Calculated properties

Formula & Symmetry & System & lab value & Functional & Result \\
\hline
vysotskite (PdS) & P42/m & - & density = 6.6 g/cm³ (B34), cohesive energy = 3.8 eV per atom & r2SCAN meta-GGA & volumetric mass density 6.61 g/cc; energy above the convex hull of competing phases -128 meV/atom; cohesive energy E$_{c}$ 3.99 eV atom⁻¹ \\
BaAu$_{2}$P$_{4}$ & Fddd & - & - & r2SCAN meta-GGA & volumetric mass density 6.67 g/cc; energy above the convex hull of competing phases -40 meV/atom; cohesive energy E$_{c}$ 3.79 eV atom⁻¹ \\
AlHf$_{27}$N$_{27}$ & F$\bar{4}$3m & spin polarization neglected & - & r2SCAN meta-GGA & volumetric mass density 13.50 g/cc; cohesive energy E$_{c}$ 7.28 eV atom⁻¹; D(E$_{F}$) 0.281 per eV per atom \\
Zn$_{7}$RuO$_{2}$(O$_{2}$)$_{7}$ & P1 & - & - & r2SCAN meta-GGA & volumetric mass density 5.77 g/cc; cohesive energy E$_{c}$ 3.44 eV atom⁻¹ \\
Co$_{7}$NiSi$_{16}$ & Fm$\bar{3}$m & - & - & r2SCAN meta-GGA & volumetric mass density 5.09 g/cc; energy above the convex hull of competing phases -2 meV/atom; cohesive energy E$_{c}$ 5.08 eV atom⁻¹; D(E$_{F}$) 0.31 per eV per atom \\
bcc Nb & - & - & density = 8.57 g/cm³ (at STP), cohesive energy = 721.3 kJ/mol (atomization enthalpy at 298 K) & r2SCAN meta-GGA & volumetric mass density 8.57 g/cc; cohesive energy E$_{c}$ 6.43 eV atom⁻¹; D(E$_{F}$) 1.418 per eV per atom \\
PbTi$_{2}$O$_{6}$ & C2/m & - & - & r2SCAN meta-GGA & volumetric mass density 6.10 g/cc; energy above the convex hull of competing phases 17 meV/atom; cohesive energy E$_{c}$ 5.77 eV atom⁻¹ \\
BaAlBO$_{4}$ & P2$_{1}$/c & - & - & r2SCAN meta-GGA & volumetric mass density 3.87 g/cc; energy above the convex hull of competing phases 74 meV/atom; cohesive energy E$_{c}$ 6.35 eV atom⁻¹ \\
VCo & Cmmm & spin polarization neglected & - & r2SCAN meta-GGA & volumetric mass density 7.97 g/cc; cohesive energy E$_{c}$ 4.71 eV atom⁻¹; D(E$_{F}$) 1.226 per eV per atom \\
ScMn$_{2}$Al$_{5}$ & I4/mmm & - & - & r2SCAN meta-GGA & volumetric mass density 3.89 g/cc; energy above the convex hull of competing phases 15 meV/atom; cohesive energy E$_{c}$ 3.95 eV atom⁻¹; D(E$_{F}$) 0.35 per eV per atom \\
CrPt$_{5}$ & Cmmm & - & - & r2SCAN meta-GGA & volumetric mass density 18.98 g/cc; energy above the convex hull of competing phases -5 meV/atom; cohesive energy E$_{c}$ 5.55 eV atom⁻¹; D(E$_{F}$) 1.22 per eV per atom \\
ZrGe$_{2}$O$_{6}$ & P4$_{2}$/mnm & - & - & r2SCAN meta-GGA & volumetric mass density 5.85 g/cc; energy above the convex hull of competing phases 124 meV/atom; cohesive energy E$_{c}$ 5.74 eV atom⁻¹ \\
Mn$_{3}$Pd$_{7}$ & C2/m & - & - & revTPSS & volumetric mass density 10.52 g/cc; D(E$_{F}$) 0.62 per eV per atom \\
Ce2MgSi2 & P4/mbm & - & - & r2SCAN meta-GGA & volumetric mass density 4.98 g/cc; energy above the convex hull of competing phases -58 meV/atom; cohesive energy E$_{c}$ 4.47 eV atom⁻¹; D(E$_{F}$) 0.86 per eV per atom \\
zinc-blende InSb & F-43m & - & density = 5770 kg/m³, or 5.77 g/cm³ (cubic -43m), cohesive energy = 2.8 eV per atom (zincblende) & r2SCAN meta-GGA & volumetric mass density 5.57 g/cc; cohesive energy E$_{c}$ 2.71 eV atom⁻¹; D(E$_{F}$) 0.002 per eV per atom \\
AgZn$_{2}$BO$_{4}$ & Pmn2$_{1}$ & - & - & r2SCAN meta-GGA & volumetric mass density 6.20 g/cc; energy above the convex hull of competing phases 38 meV/atom; cohesive energy E$_{c}$ 4.56 eV atom⁻¹ \\